Simulation summary

- low-density amorphous structure of InGaZnO₄ at 5.53 grams per cubic centimetre, O atom (bonded to 2 Ga and 1 Zn at 1.87 to 1.94 Å), quenched structure 4, no defects: r2SCAN with semicore states (remark: such values missed their lab check; a learned potential made the glass) NQCC C_Q for ¹⁷O 5.40 MHz